Simulation summary

We ran transition-state theory on rev-vdW-DF2//r²SCAN+rVV10 on the reaction O-Sc(C5H5)2* + O3 → O-Sc(C5H5)(C5H5O3)* (oxidant's insertion; following O-H* + ScCp3 → O-Sc(C5H5)2* + CpH; the grafted Sc is bonded to one O and one OH of the surface) on hydroxylated α-cristobalite SiO2(101) with 4.9 single silanols per nm² (1.63 nm² cell) (remark: not checked against measurements; one determinant describes ozone poorly) and found that its log10 of the rate constant of crossing the barrier in s⁻¹ (from the adsorbed state, 400 °C) is 10.2.
We ran PBEsol on HSE06 geometries on Zn on Si's site in 3C-SiC (F-43m) (3C polytype, charge 0, spin 1, about C3v symmetry, nucleus: C with 3 Si at 1.84 Å and 1 Zn at 1.96 Å, 3.36 Å from the atom with the most spin) and found that its isotropic ¹³C hyperfine coupling a is -1.28 MHz, its axial ¹³C hyperfine coupling b (A∥ = a + 2b) is -1.27 MHz and its net spin on the atom (in its Voronoi cell) is 0.045 electrons.
We ran ωB97M-V/SMD//B3LYP-D4 on the aqueous oxidation of the Si-H bond of SiH3-H by H2O2 with HCl (3 further explicit waters, etchant at 1 mol/L, its parts already together, one-step oxidation) (remark: this method missed its lab check) and found that its electronic energy of the reactant complex relative to the separated reactants is -10.1 kJ/mol, its electronic energy of the transition state relative to the separated reactants (Si-O forms, H-O forms, Si-H breaks, O-O breaks and H transfer) is 105.4 kJ/mol and its electronic energy of the product complex relative to the separated reactants is -461.7 kJ/mol.
We ran r²SCAN ΔSCF on the O atom (of those within 4 Å) whose 1s level changes most at an O vacancy holding one H (charge -1; with two electrons trapped on metals) in a-In-Zn-O (cation ratio In:Zn = 2:1) (remark: not checked against measurements; a learned potential made the glass; without the cell's charged background, about 0.2 eV higher per unit of positive charge; most sites may ionize in a larger cell; some sites aren't minima in HSE06; some sites include a lasting rearrangement of the glass; most sites are probably less stable than at charge +1) and found that its core-level O 1s binding-energy shift (relative to its element's mean in the defect-free film, mean over the 5 sites where it's bonded to 4 In) is -0.01 eV.